Task: estimate the HISS+SOC result for Al5Co2Ta (I4/mmm) (at a pressure of 3 GPa).
Answer: computed band gap 0.00 eV

Task: estimate the DFT (PBEsol) result for AlB2N2P (P3m1) (remark: doubtful).
Answer: hole mass (harmonic mean over directions) 0.372 m_e

Task: estimate the r²SCAN+D3(BJ)+SOC result for C10H6Se2 (P-1).
Answer: mean electron effective mass 1.55 m_e

Task: estimate the r2SCAN meta-GGA result for Mg2O6PSb (Cmcm).
Answer: volume 12.1 Å³/atom